rhombohedral N4Sc3Sn2 (R-3m) by PET-OMAD-S (machine-learned potential) => formation energy -0.96 eV per atom
monoclinic AlAs3Ga2 (Cm) by HSE06 => formation energy -0.52 eV per atom
cubic Ba3GeO5 (P-43m) by HSE06 => formation energy -2.57 eV per atom
Ca3PbH2 (Cmcm) by r2SCAN => formation energy -0.73 eV per atom
rhombohedral AgPt2Sn4 (R-3m) by r2SCAN => formation energy -0.36 eV per atom
tetragonal Cu3Ta2 (I4/mmm) by PBEsol => formation energy 0.11 eV per atom
cubic FePd (Pm-3m) by SevenNet-l3i5 (machine-learned potential) (remark: not the ground state) => formation energy 0.00 eV per atom
trigonal K2MnO8PbV2 (P-3m1) by PBEsol => formation energy -2.08 eV per atom
tetragonal Al2Ni5Pd (I4/mmm) by r2SCAN => formation energy -0.42 eV per atom
monoclinic Se5Tl2 (C2/m) by HSE06 (remark: doubtful: it includes the strain energy of another functional's geometry) => formation energy -0.15 eV per atom
hexagonal CN2Zn (P6_3/mmc) by LDA (remark: doubtful: it includes the strain energy of another functional's geometry) => formation energy -0.30 eV per atom
tetragonal AgFe2Ti3 (P4/mmm) by r2SCAN => formation energy -0.11 eV per atom
rhombohedral HgPb2S5Sn2 (R3m) by MACE-MPA-0 (machine-learned potential) => formation energy -0.37 eV per atom
tetragonal GaGeMn (P4/nmm), ferromagnetic configuration by r2SCAN-L (remark: doubtful: it includes the strain energy of another functional's geometry) => formation energy -0.13 eV per atom
tetragonal RuTa6Ti (I4/mmm) by RPA@r2SCAN => formation energy -0.11 eV per atom
triclinic CuS2C2O6H6 (P-1) by mBEEF (remark: doubtful: it includes the strain energy of another functional's geometry) => formation energy -0.82 eV per atom